compound  symmetry  case  functional  remark  result
adsorbate-free Rh (111) facet  -  O atom (bonded to H and C) of intact adsorbed HCOOH, coverage 1.01 × 10¹⁴ cm⁻²  PBEsol ΔSCF on r2SCAN+rVV10 geometries  at best metastable, as a reacted form is lower  O 1s BE (vs. E<sub>F</sub>, one-point calibration to experiment) 533.10 eV
Zn/Zr co-substituted wurtzite AlN with cation-site fractions of 12.5% Zn and 12.5% Zr  -  cell relaxed to zero stress, single Al<sub>36</sub>Zn<sub>6</sub>Zr<sub>6</sub>N<sub>48</sub> SQS, all units switched together via the layered hexagonal phase  r2SCAN+rVV10  -  anion switching displacement relative to the cations (mean) 1.125 Å; anion effective charge Z<sub>eff</sub> averaged over its displacement -2.98 e
sublimation Ga2(tBu)4(CH5N2)2(s) → Ga2(tBu)4(CH5N2)2(g) (CH5N2 has SMILES CN[NH-])  -  molecular crystal in the P21/c structure, primitive cell of 4 formula units  r2SCAN+rVV10//rev-vdW-DF2  the same calculation in rev-vdW-DF2 missed its lab check on differences between like compounds  static-lattice sublimation energy 148.9 kJ/mol; heat of sublimation at 298 K (approximated as static energy − 2RT) 144.0 kJ/mol
gaseous SiEtF3  -  name: ethyltrifluorosilane  ωB97M-V//ωB97X-D3(BJ)  -  contribution of carbon 2p atomic orbitals to the molecular orbital that loses an electron on vertical ionization 54 %; contribution of hydrogen 1s atomic orbitals to the molecular orbital that loses an electron on vertical ionization 19 %; contribution of fluorine 2p atomic orbitals to the molecular orbital that loses an electron on vertical ionization 14 %; contribution of silicon 3s atomic orbitals to the molecular orbital that loses an electron on vertical ionization 5 %; contribution of silicon 3p atomic orbitals to the molecular orbital that loses an electron on vertical ionization 4 %; r<sub>rms</sub> of the orbital vacated on vertical ionisation 1.7 Å
IGZO  #10  N substituting for O complexed with Li substituting for Zn (N<sub>O</sub>–Li<sub>Zn</sub>), Ga and Zn ordered in rows, charge +3, C1 symmetry, atom: the defect's Li, with 2 O, 1 N and 1 Ga as neighbours  r2SCAN  further local modes may be missing  on-site force constant along the stiffest axis (all other atoms fixed) 11.0 eV/Å²; middle eigenvalue of the on-site force-constant matrix with all other atoms held fixed 8.88 eV/Å²; smallest eigenvalue of the on-site force-constant matrix with all other atoms held fixed 2.88 eV/Å²
iridium oxide  #136  W substituting for Ir (W<sub>Ir</sub>)  PBEsol on r2SCAN geometries  not checked against measurements  heat of solution of tungsten (references: bulk W and bulk Ir) -3.14 eV
indium arsenide  #216  Sb substituting for In at an intrinsic stacking fault (ISF) on (111), q = 0  HSE06 on r2SCAN geometries (VASP)  not checked against measurements  ΔE<sub>seg</sub> (site adjacent to the fault plane, nearest position, negative = segregation favored) -0.076 eV
gaseous Ge(dmap)2  -  dmap: 1-dimethylamino-2-propoxo  ωB97M-V//PBE0-D3(BJ)  -  spin multiplicity of the ground state 1
intermediate complex in the ligand exchange HfCl<sub>4</sub> + Al(CH<sub>3</sub>)<sub>3</sub> → Hf(CH<sub>3</sub>)Cl<sub>3</sub> + Al(CH<sub>3</sub>)<sub>2</sub>Cl in the gas phase  -  singlet spin state, old bonds retained alongside the new  PW6B95-D3(BJ)//ωB97X-D3(BJ)  not checked against measurements  298 K enthalpy referenced to the isolated reactants -80.5 kJ/mol
aqueous cleavage of the Si-P bond of SiH2(OH)-PH2 (a cluster model of phosphorus-doped silicon) by water  -  model with 3 extra explicit waters, reacting associatively in pure water  ωB97M-V/SMD//B3LYP-D4  this method missed its lab check; the change with temperature is unreliable  free energy of activation ΔG<sub>act</sub> (80 °C, max. rise from reactants or any prior minimum) 107.2 kJ/mol; log10 k (Eyring, per bond, k in s⁻¹, 80 °C, pure water) -3.0; free energy of activation ΔG<sub>act</sub> (160 °C, max. rise from reactants or any prior minimum) 119.1 kJ/mol; log10 k (Eyring, per bond, k in s⁻¹, 160 °C, pure water) -1.4
Mg in place of one Ti atom 4.0 Å below the Al-terminated Al3Ti(110) surface  -  -  RPBE on rescaled rev-vdW-DF2 geometries  the same calculation in rev-vdW-DF2 missed its lab check on pure metals  substitution energy E<sub>sub</sub> (Mg on the Ti site, elemental solid reference states) 1.48 eV
Mo2N  I41/amd  Ni on Mo's site  r2SCAN  not checked against measurements; the host's order may not be its lowest; the perfect host can distort, which makes this less sure; may not be converged with the cell's size  heat of solution of nickel (references: bulk Ni and bulk Mo) 0.29 eV
hydroxylated monoclinic ZrO<sub>2</sub> (-111) surface with a bridging OH density of 4.5 nm⁻²  -  reaction O-H* + Zr(NMe2)4 → O-Zr(NMe2)3* + HNMe2 (Zr(NMe2)4 = tetrakis(dimethylamido)zirconium) at a full inhibitor layer of (dimethylamino)trimethylsilane (bound by SiMe3(NMe2) + H* → SiC3H9* + C2H7N; 3.0 per nm²), supercell area 1.33 nm², p<sub>gas</sub> = 10 Pa  transition-state theory on HSE06-D3(BJ)//r2SCAN+rVV10  not checked against measurements; a higher saddle may lie on the way; no saddle was found; the products lie above the transition state; with estimated vibrations  log10 of the reactive uptake coefficient at 250 °C -39.8
fluorine-on-oxygen substitutional defect in amorphous indium-gallium-zinc oxide (In:Ga:Zn molar ratio of 1:3:2)  -  charge -1, as a fluoride ion, with two electrons trapped near it, with F bonded to Ga at 2.10 Å, In at 2.17 Å, Zn at 2.28 Å  r2SCAN  a learned potential made the glass; the ion has left its site, so it's more like an interstitial near a neutral vacancy  wavenumber of the highest harmonic normal mode of the defect in a frozen host 404 1/cm; net atomic charge of that F from Bader analysis -0.81 e
e + ZnCl(OH) → OH + ZnCl+ + 2e (dissociative ionization, gas phase)  -  -  ωB97M-V//ωB97X-D3(BJ)  not checked against measurements  E<sub>th</sub> (thermochemical, 0 K) 13.00 eV
the aqueous cleavage of the Si-O bond of Si(OSiH3)3-OH (a cluster model of SiO2) by HO2⁻ (keeping its O-O bond)  -  3 further explicit waters, etchant at 1 mol/L, associative path  B3LYP-D4/C-PCM  this method missed its lab check  ΔG at 25 °C from the lower to the upper of the two points defining the ωB97M-V barrier 84.0 kJ/mol
β-silicon nitride  #176  Sn substituting for Si (Sn<sub>Si</sub>), spin magnetic moments of 0 and 1 μB in charge states 0 and -1, respectively  HSE06  one charge is never the lowest (negative U); such barriers missed their lab check, and real ones can be far lower  E<sub>b</sub>,n (classical, CC diagram, q = 0 before capture) 0.11 eV; E<sub>b</sub> (Marcus), electron capture, q = 0 0.12 eV
Ce-substituted Pca2₁ Hf<sub>0.5</sub>Zr<sub>0.5</sub>O<sub>2</sub>, 6.25% of cation sites  -  lattice-matched to the polar phase's (111) plane under -1% biaxial strain, own minimum-energy orientation, cation disorder from a single Hf<sub>15</sub>Zr<sub>15</sub>Ce<sub>2</sub>O<sub>64</sub> SQS  HSE06 on r2SCAN+rVV10 geometries  not checked against measurements  energy above the polar Pca2_1 film 0.0 meV per formula unit
reaction Ru(Me-amd)* → Ru(CH3NC(CH3)NCH2)* + H* on Ru(10-15)  -  Me-amd: N,N'-dimethylacetamidinate  harmonic transition-state theory on r2SCAN+rVV10//rev-vdW-DF2  the same calculation in rev-vdW-DF2 missed its lab check on barriers  decadic logarithm of the forward rate coefficient in s⁻¹ at 200 °C 7.6; decadic logarithm of the forward rate coefficient in s⁻¹ at 300 °C 8.5; decadic logarithm of the forward rate coefficient in s⁻¹ at 400 °C 9.2; log10(k<sub>rev</sub>/s⁻¹) at 300 °C, per site at unit coverages 4.6
aluminum diboride  #191  (11-20)-oriented single crystal, current direction [0001], completely diffuse boundary scattering at the surfaces  r2SCAN + a Boltzmann size-effect model  not checked against measurements; its bulk resistivity comes from a calculation that missed its lab check  resistivity of a 5 nm wide square wire at 295 K 17.0 uOhm cm; resistivity of a 10 nm wide square wire at 295 K 10.7 uOhm cm; resistivity of a 20 nm wide square wire at 295 K 7.22 uOhm cm
gaseous Ti(NH2)4⁺  -  doublet, cation of: tetraamidotitanium  ωB97X-D3(BJ)  -  min. Ti-N distance (centre to ligand) 1.845 Å; longest center-to-ligand Ti–N distance 2.096 Å; smallest ∠(N–Ti–N) 96 degrees; widest angle at titanium between two Ti–N bonds 116 degrees
Mo–C<sub>6</sub>H<sub>6</sub> bond cleavage in adsorbed Mo(C<sub>6</sub>H<sub>6</sub>), giving Mo* + C<sub>6</sub>H<sub>6</sub>*, on Mo(110)  -  -  harmonic transition-state theory on RPBE//rev-vdW-DF2  -  decadic logarithm of the forward rate coefficient in s⁻¹ at 200 °C 9.5; decadic logarithm of the forward rate coefficient in s⁻¹ at 300 °C 10.1; decadic logarithm of the forward rate coefficient in s⁻¹ at 400 °C 10.6; log10(k<sub>rev</sub>/s⁻¹) at 300 °C, per site at unit coverages 8.8
gaseous Mo(N2)  -  name: (dinitrogen)molybdenum  r2SCAN-D4//ωB97X-D3(BJ)  not checked against measurements  adiabatic ionisation potential (AIP) 6.60 eV; vertical first electron affinity 0.32 eV; EA_adiab 0.32 eV; vertical detachment energy (VDE) of the anion 0.33 eV
amorphous SiO<sub>2</sub> dried to 1.4 free OH per nm², with strained Si atoms exposed  -  reaction aniline → NHPh* + H* (by N-H scission, opening one of the surface's Si-O bonds), in-plane cell area 1.45 nm²  optB88-vdW//r2SCAN+rVV10  r2SCAN+rVV10 missed its lab check on barriers; one patch of a glass that a learned potential made; the slab has a lower form  E<sub>TS</sub> − E<sub>IS</sub>, with the adsorbed state as initial state (IS) 0.65 eV; TS energy relative to separated reactants -1.22 eV
gas-phase dissociation SiCpCl2⁺ → SiCpCl + Cl⁺  -  -  ωB97M-V//ωB97X-D3(BJ)  not checked against measurements  E<sub>diss</sub> at 0 K 9.05 eV
fluorine at the coincidence interface joining Ir(111) to a graphene bilayer  -  one solute atom per 0.83 nm², matched at 13:16 surface cells, rotated by 13.9°, graphene strained by -0.5% and -0.5%  r2SCAN+rVV10  not checked against measurements; an idealized interface, with no sites tried inside the graphene  fracture-surface segregation energy of a solute in Ir, from a bulk substitutional site to the Ir fracture surface, negative if bound -4.45 eV
baddeleyite-type hafnium oxide  -  Ru in an interstitial position (Ru<sub>i</sub>)  DD-RSH-CAM  -  nearest-neighbour Ru–O distance, charge state -2 2.01 Å
Li–Au pair (neutral atoms, isolated)  -  lowest-lying state found, measured from the free-atom dissociation limit  scalar-relativistic CCSD(T)  not checked against measurements  interatomic potential at 0.9 Å 50.74 eV; interatomic potential at 1 Å 31.86 eV; interatomic potential at 1.1 Å 19.86 eV; interatomic potential at 1.2 Å 12.13 eV; interatomic potential at 1.3 Å 7.062 eV; interatomic potential at 1.4 Å 3.672 eV
bond scission in COOH* to give CO* and OH* on the N-terminated ε-TaN(10-11) slab  -  -  r2SCAN+rVV10//rev-vdW-DF2  the same calculation in rev-vdW-DF2 missed its lab check  intrinsic activation energy of the surface step, from the adsorbed reactant 0.67 eV
[SnCl<sub>4</sub>]2− in water  -  distorted seesaw, singlet  B3LYP-D4/C-PCM with no outer waters  -  shortest Sn–Cl bond length 2.580 Å; d<sub>max</sub>(Sn–Cl) 2.859 Å
Ru–W pair (neutral atoms, isolated)  -  lowest-energy state found, μ > 0 for W(δ+) polarity  scalar-relativistic r2SCAN  -  dipole moment at R = 0.35 Å 2.74 D; dipole moment at R = 0.4 Å -1.17 D; dipole moment at R = 0.45 Å -2.83 D; dipole moment at R = 0.5 Å 0.57 D; dipole moment at R = 0.6 Å -1.86 D; dipole moment at R = 0.7 Å 0.52 D
gas-phase ion-pair formation e⁻ + CF2=CFCH=CH2 → C2F3⁻ + C2H3⁺ + e⁻  -  parent molecule: 1,1,2-trifluoro-1,3-butadiene  r2SCAN-D4//ωB97X-D3(BJ)  not checked against measurements  E<sub>th</sub> (thermochemical, 0 K) 11.71 eV